Computed values

DFT-PBEsol predicts that Ni6SnTe2 (space group No. 107) has a volume of 14.8 Å³/atom.